DFT results

first transition state in the aqueous cleavage of the Si-Cl bond of SiCl3-Cl by water, 3 further explicit waters, in pure water, associative path; at this point: Si-O forms by ωB97M-V/SMD//B3LYP-D4 => Si-Cl Wiberg bond order (bond to the leaving group) 0.88, intrinsic atomic orbital charge on the central Si 1.19 e, intrinsic atomic orbital charge on the leaving Cl -0.31 e, Si-O Wiberg bond order (forming bond) 0.15
gaseous bis(1-dimethylamino-2-methyl-2-propoxo)tin (Sn(dmamp)2), C atom (bonded to 3 H and C; one of 4 alike), isolated molecule by r2SCAN ΔSCF on r2SCAN+rVV10 geometries => core-level C 1s binding energy (from the vacuum level, calibrated to one measured line) 289.72 eV, core-level C 1s binding-energy shift (relative to C bonded to 4 H in gaseous CH4) -1.12 eV, initial-state part of the C 1s shift (relative to C bonded to 4 H in gaseous CH4) -0.17 eV, final-state (screening) part of the C 1s shift (relative to C bonded to 4 H in gaseous CH4) -0.95 eV
gas-phase ion-pair formation e⁻ + TiCl(NMe2) → TiCl⁺ + NMe2⁻ + e⁻ by r2SCAN-D4//ωB97X-D3(BJ) (remark: not checked against measurements) => thermochemical threshold energy at 0 K 10.28 eV
an adlayer of BH on Mo(110), 1.12 nm² cell by RPBE//rev-vdW-DF2 => mean formation energy per adsorbate (0.9 per nm², against BH3(g) and H2(g)) -1.35 eV, mean formation energy per adsorbate (5.3 per nm², against BH3(g) and H2(g)) -1.70 eV, mean formation energy per adsorbate (8.0 per nm², against BH3(g) and H2(g)) -1.65 eV, mean formation energy per adsorbate (10.7 per nm², against BH3(g) and H2(g)) -1.62 eV, mean formation energy per adsorbate (14.3 per nm², against BH3(g) and H2(g)) -1.56 eV, mean formation energy per adsorbate (16.9 per nm², against BH3(g) and H2(g)) -1.40 eV
4H-carborundum, F at the C position paired with a Si vacancy, in its lowest form at each charge by DD-r2SCAN (remark: not checked against measurements) => relaxation volume (charge -1, Fermi level at the valence band top) 4.3 Å³, relaxation volume (charge -1, Fermi level at the conduction band bottom) 3.8 Å³, slope of the formation energy with tensile biaxial strain in the (001) plane (charge -1, Fermi level at the valence band top) -61 meV/%, slope of the formation energy with tensile strain under uniaxial stress along [100] (charge -1, Fermi level at the valence band top, minimum over orientations) -26 meV/%, slope of the formation energy with tensile strain under uniaxial stress along [100] (charge -1, Fermi level at the valence band top, maximum over orientations) -22 meV/%
Si–N scission reaction between F⁻ and a water-solvated silicon nitride cluster (Si(OH)₃-NHSiH₃), 3 further explicit waters, etchant at 1 mol/L, associative path by LC-ωPBE-D3(BJ)/SMD//B3LYP-D4 (remark: this method missed its lab check) => Gibbs energy of the reactant complex relative to the separated reactants (25 °C) 17.3 kJ/mol, Gibbs energy of the first transition state relative to the separated reactants (Si-F forms, 25 °C) 48.6 kJ/mol, Gibbs energy of the first intermediate relative to the separated reactants (adduct, 25 °C) 37.1 kJ/mol, Gibbs energy of the second transition state relative to the separated reactants (H transfer, 25 °C) 68.7 kJ/mol, Gibbs energy of the second intermediate relative to the separated reactants (adduct, 25 °C) 65.7 kJ/mol, Gibbs energy of the third intermediate relative to the separated reactants (adduct, 25 °C) 44.9 kJ/mol
[Al(H₂O)₆]³⁺(aq) + C₂H₆O₂(aq) ⇌ [Al(C₂H₆O₂)(H₂O)₅]³⁺(aq) + H₂O, ligand, in any protonation state: ethylene glycol by DLPNO-CCSD(T)/CBS//B3LYP-D4 plus ωB97M-V/SMD solvation with no outer waters (remark: the same calculation in ωB97M-V/SMD missed its lab check; the method's mean absolute error on like measurements is 9.5 log units) => log10 of the binding constant at 25 °C 0.8
amorphous InGaZnO₄, Ga atom (bonded to 5 O; to 4 O without the defect; 3.60 Å from the defect) at interstitial H (charge -1; as a hydroxyl; nearest metals Zn at 2.4 Å, Zn at 2.5 Å, In at 2.6 Å, Zn at 3.0 Å and Ga at 3.4 Å) by DFT (r2SCAN) (remark: not checked against measurements; a learned potential made the glass; metals trap two of the electrons, and in HSE06 such forms are almost never as stable as charge +1; without the cell's charged background, about 0.2 eV higher per unit of positive charge; with the core hole its sign may differ) => initial-state Ga 1s binding-energy shift (relative to its element's mean in the defect-free film) -0.25 eV, initial-state Ga 1s binding-energy shift (relative to the same atom without the defect) -0.02 eV
titanium disilicide in No. 70, Mn at the Ti position by RPBE on r2SCAN geometries => magnetic moment of Mn 0.76 μB
gas-phase dissociative ionization e⁻ + BCl3(SMe2) → BCl2(SMe2) + Cl⁺ + 2 e⁻ by r2SCAN-D4//ωB97X-D3(BJ) (remark: not checked against measurements) => thermochemical threshold energy at 0 K 17.55 eV
the gas-phase dissociative electron attachment e⁻ + Ga(CF3)2 → Ga(CF3) + CF3⁻ by B2GP-PLYP-D3(BJ)//ωB97X-D3(BJ) (remark: not checked against measurements) => thermochemical threshold energy at 0 K -0.57 eV
diamond cubic elemental silicon in No. 227, H interstitial, charge +1, D3d symmetry by PBEsol at r2SCAN's lattice => mean distance from H to 2 Si neighbours (for the defect's H, 64-site cell, one k-point) 1.595 Å
Al-substituted anatase TiO₂ with 2 Al on the Ti sublattice and 1 vacancy on the O sublattice per 12 f.u., lowest arrangement found, stress-free, space group C2/m, the ideal anatase cell's axes a ≤ b by DFT-PBEsol (remark: the same calculation in r2SCAN+rVV10 missed its lab check) => soft-mode frequency along a 159 cm-1, soft-mode frequency along b 126 cm-1, soft-mode frequency along c 327 cm-1, soft-mode share of the ionic permittivity along a 0.19, soft-mode share of the ionic permittivity along b 0.26, soft-mode share of the ionic permittivity along c 0.11
Cu2O(100) with 5.6 bridging OH per nm² (a model of copper's native oxide), reaction Hf(NMe2)4 → Hf(NMe2)3* + NMe2* (Hf(NMe2)4 = tetrakis(dimethylamido)hafnium) at a full inhibitor layer of butylphosphonic acid (bound by BuPO3H2 + OH* → PC4H10O3* + H2O; 5.6 per nm²), less one molecule per cell,, 1.43 nm² cell, gas at 10 Pa by transition-state theory on rev-vdW-DF2//r2SCAN+rVV10 (remark: not checked against measurements; from a constrained structure, not a true saddle; the final products' energy is unknown; the reference layer relaxed to a lower form; with estimated vibrations) => log10 of the net rate per site in s⁻¹, ignoring competing reactions (150 °C) -96.3, log10 of the net rate per site in s⁻¹, ignoring competing reactions (250 °C) -78.9, log10 of the net rate per site in s⁻¹, ignoring competing reactions (350 °C) -67.1
theta-phase CuAl₂, (101)[010] symmetric tilt GB, Zn on Al site, substituting for Al 3.5 Å from the boundary plane, one solute atom per 0.92 nm² by DFT (r2SCAN) (remark: not checked against measurements; a lower structure of the clean boundary exists) => segregation energy from a substitutional site in bulk CuAl2 (negative if bound) -0.04 eV
self-trapped holes (a peroxide at charge +2) in amorphous In-Ga-Zn oxide (In:Ga:Zn = 4:1:1) by HISS (remark: a learned potential made the glass; not checked against measurements, and a related check on crystals missed) => standard deviation over sites at the top of the valence band of the transition level (+2/0) 0.12 eV, standard deviation over sites at the top of the valence band of the transition level above valence band (+2/0) 0.14 eV
Mo at the symmetric [12̄10] tilt grain boundary with (101̄3) boundary plane in hcp Ru, one solute atom per 0.67 nm² by RPBE (remark: only its sign in r2SCAN was checked against measurements) => Rice-Wang change in the work of separation per solute atom (negative if embrittling) (solute at its most stable site on either fracture surface) 0.02 eV
surface reaction CH₃N(CH)CHCH(O)N(CH₃)CH₃_ads → CH₃N(C)CHCH(O)N(CH₃)CH₃_ads + H_ads on single-crystal Co(0001) by harmonic transition-state theory on optB88-vdW//rev-vdW-DF2 (remark: the same calculation in rev-vdW-DF2 missed its lab check on barriers) => log10 of the forward rate constant in s⁻¹ (200 °C) 9.3, log10 of the forward rate constant in s⁻¹ (300 °C) 10.1, log10 of the forward rate constant in s⁻¹ (400 °C) 10.6, log10 of the backward rate constant in s⁻¹ (300 °C, per site at unit coverages) 7.8
H_i defect in amorphous In-Ga oxide, cation ratio In:Ga = 1:5, 180-atom sample no. 4 by r2SCAN + transition-state theory (remark: a learned potential made the glass; the activation energy is too high, to judge by measurements) => log10 of the defect's diffusivity in cm²/s (at 100 °C, Fermi level at the conduction band minimum, with trapping at charge -1) -18.7, log10 of the defect's diffusivity in cm²/s (at 200 °C, Fermi level at the conduction band minimum, with trapping at charge -1) -15.1, log10 of the defect's diffusivity in cm²/s (at 300 °C, Fermi level at the conduction band minimum, with trapping at charge -1) -12.7, log10 of the defect's diffusivity in cm²/s (at 400 °C, Fermi level at the conduction band minimum, with trapping at charge -1) -11.0
thermal ALD of Al3Ti on Al-terminated Al3Ti(110) from Ti(N(CH3)2)2Cl2, then Al(C2H5)3, doses: 10 Pa for 2 s then 100 Pa for 10 s, with 5 s purges by a mean-field microkinetic model on r2SCAN+rVV10//rev-vdW-DF2 (worse than guessing on published processes) (remark: this model missed its lab check; growth from the precursor alone may be false; the model has no sink for the precursor's carbon, so any that stays limits growth; saturation is unsure, as dense layers rebuild the surface; the cycles deposit an excess of the co-reactant's metal, with solid C favoured; the co-reactant alone keeps depositing its own metal; the precursor alone deposits more if its residues can form a compound) => net Al growth per cycle (400 °C) 4.9 atoms/nm², net Ti growth per cycle (400 °C) 0.00 atoms/nm²
clean (1̄11)-oriented slab of monoclinic HfO₂, etch step CCl4(g) → CCl3 (near the surface, with no covalent bond to it) + Cl (on 1 Hf), where the CCl3 is held as a cation (CCl4 breaking its C-Cl bond), 1.31 nm² cell by rev-vdW-DF2//r2SCAN+rVV10 (remark: not checked against measurements) => adsorption energy before reaction (negative if bound) -0.66 eV, reaction energy (from the separated reactants to the product) 0.20 eV
diplatinum silicide in No. 139, randomly distributed substitutional Si on Pt sites, 6.1 per 100 lattice sites, or 9% of the Pt sites by r2SCAN on PBEsol geometries (remark: even the perfect host changes shape in PBEsol, so it may not keep this structure; many defects may have changed form on relaxing; a cell changed shape, which a film might not allow) => rough share of the projected density of states at the Fermi level (on Si) 12 %, rough share of the projected density of states at the Fermi level (on Pt) 88 %
a-HfSiO₄, one N2 molecule by PBE0-D3(BJ) on r2SCAN+rVV10 geometries (remark: not checked against measurements; a learned potential made the glass) => solution energy at the lowest site (from the free gas, negative if bound, median over 5 cells) -0.31 eV
amorphous InZnO_x (In/Zn = 1/3), Zn atom (bonded to 4 O at 1.99 to 2.01 Å), defect-free, quenched sample 2 by DFT (r2SCAN) (remark: such values missed their lab check; a learned potential made the glass) => quadrupole coupling C_Q of ⁶⁷Zn -12.5 MHz, field-gradient asymmetry η 0.45
first intermediate in the aqueous oxidation of the Ge-Si bond of Ge(SiH3)(OH)2-SiH3 (a cluster model of SiGe) by H2O2, 2 further explicit waters, etchant at 1 mol/L, multistep oxidation; at this point: with the bond whole by ωB97M-V/SMD//B3LYP-D4 => Ge-Si Wiberg bond order (bond to the leaving group) 0.86, intrinsic atomic orbital charge on the central Ge 0.78 e, intrinsic atomic orbital charge on the leaving Si 0.58 e
a 6-atom W cluster on Pt(111), lowest form found, unreacted with the surface by DFT-PBEsol (remark: the same calculation in r2SCAN+rVV10 missed its lab check; rests on an intact structure that is metastable against reacting with the surface) => binding energy per atom against isolated adatoms (positive if bound) 0.58 eV, energy to detach one atom as an isolated adatom 0.78 eV, energy per atom relative to the bulk metal 1.50 eV, binding energy per atom against free atoms (positive if bound) 7.64 eV, energy to split into adsorbed clusters of 4 and 2 atoms 1.51 eV, energy to split into adsorbed clusters of 3 and 3 atoms 1.06 eV
wurtzite GaN with Li on 2.08% of the cation sites and Zr on 4.17% of the cation sites, stress-free, one quasi-random Ga45Zr2LiN48 cell by DFT (LDA) (remark: not checked against measurements) => longitudinal sound speed along c at open circuit 7.78 km/s
the gas-phase ion-pair formation e⁻ + C2H5F → CH3CHF⁺ + H⁻ + e⁻, parent molecule: fluoroethane by CCSD(T)//ωB97X-D3(BJ) (remark: not checked against measurements) => thermochemical threshold energy at 0 K 11.38 eV
bare Ir(111), Si atom (bonded to 3 C and Cl) of intact adsorbed SiMe3Cl, coverage 0.98 per nm² by RPBE ΔSCF on r2SCAN+rVV10 geometries (remark: its lab check passed, but had no case like this; at best metastable, as a reacted form is lower) => core-level Si 2p3/2 binding energy (from the Fermi level, calibrated to one measured line) 100.93 eV
amorphous oxide with a metal composition of In:Ga:Zn = 2:1:1, O atom (neighbours Zn at 1.97 Å (which has 4 O), In at 2.06 Å (5 O), In at 2.12 Å (5 O)), defect-free, quenched sample 1, 1 eV broadening, energy scale calibrated to ZnO's measured peak by r2SCAN with a full core hole (remark: not checked against measurements; a learned potential made the glass) => peak cross-section of the O K-edge absorption (1st of 4 peaks) 0.93 Mb, peak cross-section of the O K-edge absorption (2nd of 4 peaks) 0.72 Mb, peak cross-section of the O K-edge absorption (3rd of 4 peaks) 0.68 Mb, peak cross-section of the O K-edge absorption (4th of 4 peaks) 0.34 Mb
amorphous Ga-Zn oxide (Ga:Zn = 5:1), O atom (bonded to 3 Ga; to 2 Ga and 1 Zn without the defect; 3.54 Å from the defect) at interstitial H (charge +1; as a hydroxyl; nearest metals Ga at 2.3 Å, Ga at 2.4 Å, Ga at 2.5 Å, Ga at 2.5 Å and Ga at 3.1 Å) by DFT (r2SCAN) (remark: not checked against measurements; a learned potential made the glass; without the cell's charged background, about 0.2 eV higher per unit of positive charge; with the core hole its sign may differ) => initial-state O 1s binding-energy shift (relative to its element's mean in the defect-free film) 0.42 eV, initial-state O 1s binding-energy shift (relative to the same atom without the defect) 0.38 eV
gaseous TiF4(NCMe)⁺, doublet, rearranged, cation of: (acetonitrile)tetrafluorotitanium by ωB97X-D3(BJ) => zero-point energy 1.569 eV